First-principles data

PET-OMat-S (machine-learned potential) gives Mg₃CdZn₂S₆ (P3m1) (remark: without LO-TO splitting) a top optical phonon of 386 cm⁻¹.